Simulation summary

At the r²SCAN level, Sc$_{2}$Ni$_{4}$Zn$_{3}$ in Cmce shows a bandwidth of hyperbolic dispersion of 0.00 eV and an average interband dielectric loss factor ε″ over the 800–2500 nm band of 54.
According to r²SCAN, Pd$_{2}$Cu$_{3}$Zn$_{3}$ in Pmmm has a reflectivity at 450 nm of 52 %, a reflectivity at 550 nm of 63 %, a reflectivity at 633 nm of 69 % and a reflectivity at 650 nm of 70 %.
At the r²SCAN level, PrBi$_{2}$O$_{4}$Cl in P4/mmm shows an energy spacing of the two uppermost valence bands of 0.29 eV.
At the r²SCAN level, Ca$_{3}$Ni$_{2}$In$_{5}$ in P4/mbm shows an ε″ (interband, 0.5 eV) of 51, an ε″ (interband, 0.75 eV) of 57, an ε″ (interband, 1 eV) of 37, an ε″ (interband, 1.25 eV) of 34, an ε″ (interband, 1.5 eV) of 24 and an ε″ (interband, 2 eV) of 18.
According to r²SCAN, Ba3MgAg3 in C2/m has a C$_{44}$ of 13.0 GPa, a C$_{55}$ of 12.0 GPa, a C$_{66}$ of 14.0 GPa, a C$_{15}$ of -1.7 GPa, a C$_{25}$ of 0.5 GPa and a C$_{35}$ of -2.1 GPa.
At the r²SCAN level, Sr$_{2}$MgZrS$_{5}$ in Cmc2$_{1}$ shows a Mg–S nearest-neighbor distance of 2.37 Å, a Zr–S nearest-neighbor distance of 2.50 Å and a Sr–S nearest-neighbor distance of 2.92 Å.
According to r2SCAN+rVV10, CsLiCeS$_{3}$ in P2$_{1}$/m has an energy spacing of the two uppermost valence bands of 0.20 eV.
At the r²SCAN level, Ag$_{4}$Zn$_{3}$Al$_{2}$ in P$\bar{1}$ shows an avg. Bader charge (Ag) of -0.50 e, an avg. Bader charge (Zn) of 0.06 e and an avg. Bader charge (Al) of 0.92 e.